Calculated properties

amorphous InGaZnO₄ network, reaction In-O + NH3 → In-NH2 + H-O of one molecule with one In-O bond, single 2.09 Å bond chosen for low ETS, 5 O around the attacked In, 1 Zn and 2 In around the leaving O, whose other bonds make 93° and 132° with this one
functional: r²SCAN+rVV10
remark: a learned potential made the glass
theoretical supercell bandgap at the Γ point prior to insertion of the molecule: 1.49 eV
theoretical Γ-point band gap of the supercell in the pre-reaction complex: 1.34 eV
theoretical band gap Eg of the simulation cell (Γ point, product): 1.38 eV

amorphous LaAlO₃ network, reaction La-O + CH3OH → La-OCH3 + H-O of one molecule with one La-O bond, single 2.45 Å bond chosen for low ETS, 7 O around the attacked La, 1 Al and 2 La around the leaving O, whose other bonds make 96° and 122° with this one
functional: PBE0-D3(BJ) on r²SCAN+rVV10 geometries
remark: a learned potential made the glass; the molecule falls apart with no barrier; the attacked bond doesn't fully break
theoretical band gap Eg of the simulation cell (Γ point, product): 6.20 eV

amorphous HfAl₂O₅ network, reaction Hf-O + HBr → Hf-Br + H-O of one molecule with one Hf-O bond, one typical reaction site, bond length 2.11 Å, first shell of the attacked Hf: 7 O, of the leaving O: 2 Al and 1 Hf at 100° and 101° to the bond
functional: PBE0-D3(BJ) on r²SCAN+rVV10 geometries
remark: a learned potential made the glass
theoretical supercell bandgap at the Γ point prior to insertion of the molecule: 6.57 eV

amorphous Al2SiO5, reaction Al-O + HCl → Al-Cl + H-O of one molecule with one Al-O bond, at one 1.75 Å bond picked as typical, with the attacked Al bonded to 4 O, and the leaving O to 1 Si and 2 Al at angles of 116° and 150° to the bond
functional: PBE0-D3(BJ) on r²SCAN+rVV10 geometries
remark: a learned potential made the glass
theoretical supercell bandgap at the Γ point prior to insertion of the molecule: 6.51 eV
theoretical Γ-point band gap of the supercell in the pre-reaction complex: 6.50 eV